DFT results

CGe2Si5 in Pmm2, no. 25 by DFT-LDA -> formation energy 0.23 eV/atom
BiTeSe3 in P2_1/m, no. 11 by r2SCAN meta-GGA -> formation energy -0.10 eV/atom
AlCoMn2 in F-43m, no. 216 by HSE06 hybrid DFT (remark: doubtful: it includes the strain energy of another functional's geometry) -> formation energy -0.05 eV/atom
Ga2Pt2La in P4/nmm, no. 129 by DFT-LDA (remark: doubtful: it includes the strain energy of another functional's geometry) -> formation energy -0.97 eV/atom